Computed values

Mo in Im-3m, cubic, substitutional Ga (Mo site) at the 1/2⟨111⟩ dislocation of edge character, dislocation with b = 1/2⟨111⟩ lying along ⟨112⟩ in the (110) slip plane, defect–image distance 7.7 Å along the line by r²SCAN on PBEsol geometries (remark: this method missed its lab check in other metals) → binding energy to the dislocation (positive = attractive) 0.78 eV
Si in Fd-3m, cubic, Ga substituting for Si at the 90° Shockley partial, Burgers vector 1/6⟨112⟩, line along ⟨110⟩, glide plane (111), core structure: glide set, with the single-period reconstruction, one defect per 15.4 Å of line by DFT (r2SCAN) (remark: this method missed its lab check) → defect–dislocation binding energy for q = -1, positive for attraction 0.35 eV
GaAs in F-43m, cubic, Si substituting for Ga at the As core of a 30° Shockley partial, Burgers vector 1/6⟨112⟩, line along ⟨110⟩, glide plane (111), core structure: glide set, with its core atoms paired along the line, one defect per 16.0 Å of line by DFT (r2SCAN) (remark: this method missed its lab check in Si; includes the potential of a charged line, which depends on the cell) → binding energy to the dislocation (positive = attractive) at a Fermi level 0.1 eV above the VBM 0.07 eV, binding energy to the dislocation (positive = attractive) at a Fermi level 0.65 eV above the VBM 0.53 eV
SiC in P6_3mc, hexagonal, substitutional Ti on the Si site at the C core of the basal 30° Shockley partial dislocation, 4H polytype, Burgers vector 1/3⟨1-100⟩, line along ⟨11-20⟩, glide plane (0001), core structure: glide set, with its core atoms paired along the line, one defect per 12.3 Å of line by dielectric-dependent r²SCAN hybrid on r²SCAN geometries (remark: the same calculation in r2SCAN missed its lab check in Si) → defect–dislocation binding energy for q = 0, positive for attraction 0.65 eV
Cu in Fm-3m, cubic, Cu-site Au impurity at the 60° dislocation (b = 1/2⟨110⟩), dislocation with b = 1/2⟨110⟩ lying along ⟨110⟩ in the (111) slip plane, defect–image distance 7.6 Å along the line by DFT (PBEsol) (remark: the same calculation in r2SCAN missed its lab check) → binding energy to the dislocation (positive = attractive) 0.27 eV